Simulation summary

ScTi₆N₉ (R3̄, #148) by r2SCAN → mass density 4.29 g/cm3, formation energy ΔE_cp relative to the most competing phases 84 meV atom⁻¹, cohesive energy 6.38 eV per atom
Re₂B₃ (R3̄m, #166) by r2SCAN → mass density 13.95 g/cm3, formation energy ΔE_cp relative to the most competing phases 148 meV atom⁻¹, cohesive energy 7.01 eV per atom, D(E_F) 0.38 per eV per atom
Sc₈Pt₂₄B (P6₃mc, #186) by r2SCAN → mass density 16.26 g/cm3, formation energy ΔE_cp relative to the most competing phases 46 meV atom⁻¹, cohesive energy 6.37 eV per atom, D(E_F) 0.63 per eV per atom
ZrMnGe (P6̄2m, #189) by r2SCAN → mass density 7.05 g/cm3, formation energy ΔE_cp relative to the most competing phases -105 meV atom⁻¹, cohesive energy 4.98 eV per atom, D(E_F) 0.34 per eV per atom
ZrP2 (C2/m) by r2SCAN → mass density 4.72 g/cm3, formation energy ΔE_cp relative to the most competing phases 140 meV atom⁻¹, cohesive energy 5.10 eV per atom, D(E_F) 0.19 per eV per atom; vs observed: ZrP2 (Pnma): density = 5.098 g/cm³ (X-ray)
K₄Na₂LiAl₃Ge₂O₁₂ (P1, #1) by r2SCAN → mass density 3.08 g/cm3, cohesive energy 4.84 eV per atom
Ta₂C (P6₃/mmc, #194) by r2SCAN → mass density 14.64 g/cm3, formation energy ΔE_cp relative to the most competing phases 432 meV atom⁻¹, cohesive energy 8.11 eV per atom, D(E_F) 0.26 per eV per atom; vs observed: Ta2C (P-3m1): density = 15.1 g/cm³ (298 K); Ta2C (hexagonal): cohesive energy = 8.58 eV per atom (atomization energy from thermochemical data at 298 K)
FeCoB (Ima2) by r2SCAN → mass density 7.85 g/cm3, formation energy ΔE_cp relative to the most competing phases 22 meV atom⁻¹, cohesive energy 5.43 eV per atom, D(E_F) 0.49 per eV per atom
Tm₁₅Co₂₀Ni₁₃ (F4̄3m, #216) by r2SCAN → mass density 10.65 g/cm3, formation energy ΔE_cp relative to the most competing phases 42 meV atom⁻¹, D(E_F) 0.71 per eV per atom
Rh₂Mo₃O₁₂ (C2/c, #15) by r2SCAN+U → mass density 4.00 g/cm3, formation energy ΔE_cp relative to the most competing phases 28 meV atom⁻¹
CuScS₂ (P3m1, #156) by r2SCAN+rVV10 → mass density 4.00 g/cm3, formation energy ΔE_cp relative to the most competing phases -30 meV atom⁻¹, cohesive energy 5.13 eV per atom
Ir₇PtB₈Br (Pmmn, #59) by r2SCAN → mass density 11.79 g/cm3, formation energy ΔE_cp relative to the most competing phases 61 meV atom⁻¹, cohesive energy 6.48 eV per atom, D(E_F) 0.12 per eV per atom
Ti₂TaCN₂ (P4/nmm, #129) by r2SCAN → mass density 8.68 g/cm3, formation energy ΔE_cp relative to the most competing phases 37 meV atom⁻¹, cohesive energy 7.24 eV per atom, D(E_F) 0.35 per eV per atom
CoNiBeSi (F-43m) by r2SCAN → mass density 6.61 g/cm3, formation energy ΔE_cp relative to the most competing phases 8 meV atom⁻¹, cohesive energy 4.96 eV per atom, D(E_F) 0.21 per eV per atom
Ra₂PdO₃ (Immm, #71) by r2SCAN+rVV10 → mass density 9.04 g/cm3, cohesive energy 4.83 eV per atom
YNi₆Si₆ (P4/nbm, #125) by r2SCAN → mass density 6.01 g/cm3, cohesive energy 5.01 eV per atom, D(E_F) 0.39 per eV per atom
LiAlSi7C8 (Cm) by r2SCAN+rVV10 → mass density 3.14 g/cm3, formation energy ΔE_cp relative to the most competing phases 96 meV atom⁻¹, cohesive energy 6.14 eV per atom
Lu₂MnHf₂N₅ (C2/m, #12) by r2SCAN → mass density 11.40 g/cm3, formation energy ΔE_cp relative to the most competing phases 37 meV atom⁻¹, cohesive energy 6.60 eV per atom, D(E_F) 0.13 per eV per atom
KBa₃Sn₂TaO₁₀ (I4mm, #107) by r2SCAN → mass density 6.81 g/cm3, formation energy ΔE_cp relative to the most competing phases 7 meV atom⁻¹, cohesive energy 5.61 eV per atom
GaGeH₃CO₃ (R3̄, #148) by r2SCAN+D4 → mass density 3.21 g/cm3, formation energy ΔE_cp relative to the most competing phases 39 meV atom⁻¹
Ti₃NbC₄ (Pm3̄m, #221) by r2SCAN → mass density 5.66 g/cm3, formation energy ΔE_cp relative to the most competing phases 2 meV atom⁻¹, cohesive energy 7.28 eV per atom, D(E_F) 0.23 per eV per atom
Na₂W₂O₇ (Cmce, #64) by r2SCAN → mass density 5.53 g/cm3, formation energy ΔE_cp relative to the most competing phases -3 meV atom⁻¹, cohesive energy 5.79 eV per atom
BeZnSn₂As₄ (I4̄, #82) by r2SCAN → mass density 5.35 g/cm3, formation energy ΔE_cp relative to the most competing phases 5 meV atom⁻¹, cohesive energy 3.16 eV per atom
PtRhSe₂IF (P1̄, #2) by rev-vdW-DF2 → mass density 6.83 g/cm3, formation energy ΔE_cp relative to the most competing phases 71 meV atom⁻¹, D(E_F) 0.18 per eV per atom